Calculations on VMoF6 (space group #148) with r2SCAN+U yield an elastic stiffness constant C11 of 59.8 GPa, an elastic stiffness constant C12 of -5.8 GPa, an elastic stiffness constant C13 of 30.4 GPa, an elastic stiffness constant C33 of 82.1 GPa, an elastic stiffness constant C44 of 52.7 GPa and an elastic stiffness constant C14 of -26.7 GPa. Calculations on Pt2ZnAl2 (space group P-3m1) with r2SCAN yield a n(Pt 5d) per atom summed over filled states of 9.2, a band center ε_5d − E_F of occupied Pt states of -3.89 eV, a n(Zn 3d) per atom summed over filled states of 10, a band center ε_3d − E_F of occupied Zn states of -7.45 eV, a n(Al 3p) per atom summed over filled states of 2.3 and a band center ε_3p − E_F of occupied Al states of -3.90 eV. With r2SCAN, we obtain for Fe3Co4Ge2 (space group #164) a total magnetic moment per atom of 1.61 μB/atom. With r2SCAN + SOC, we obtain for 2H-LiNbSe2 a valence-band spin splitting of 0.00 meV, a spin-splitting parameter α of the valence band of 0.00 eV Å, a CB spin splitting of 0.00 meV and a conduction band spin splitting parameter α_c of 0.00 eV Å. With r2SCAN+rVV10 shifted to the HSE06 gap, we obtain for W2MoS6 (space group #187) a RI (long-wavelength limit) of 3.30, an ion-clamped dielectric constant of 10.9, a refractive index n (λ = 589 nm) of 3.98, a double refraction at long wavelengths of 0.749, a double refraction for 589 nm light of 1.444 and an optical absorption edge at 1 μm⁻¹ (direct transitions only) of 2.14 eV. Calculations on Cs5NaCl6 (space group #12) with r2SCAN+rVV10 yield an EFG tensor eigenvalue V_zz for Na of 0.168 ×10²¹ V/m², an EFG asymmetry parameter η at the Na site of 0.14, a magnitude of the Na quadrupole coupling constant of 0.422 MHz and a Na NQR frequency ν_NQR (highest line) of 0.212 MHz. With r2SCAN, we obtain for MgNiIr4Ga2 (space group #123) a fractional change in magnetic moment per fractional change in volume of 0.66 and a bulk modulus of elasticity of 232 GPa. With r2SCAN+rVV10, we obtain for Y3BiSb2 (space group #164) a theoretical E_gap of 0.00 eV. Calculations on YSc3Pd4 (space group #123) with r2SCAN yield a formation energy from the elements of -0.88 eV/atom. With r2SCAN, we obtain for RbLiCdO2 (space group #12) a theoretical E_g^dir of 1.77 eV. With r2SCAN, we obtain for Ba2In2O5 (space group #25) an elastic stiffness constant C11 of 196 GPa, an elastic stiffness constant C12 of 84.0 GPa, an elastic stiffness constant C13 of 74.5 GPa, an elastic stiffness constant C22 of 177 GPa, an elastic stiffness constant C23 of 76.3 GPa and an elastic stiffness constant C33 of 144 GPa. Calculations on BaPbBe2F8 (space group C2/m) with r2SCAN yield a formation energy from the elements of -3.44 eV/atom.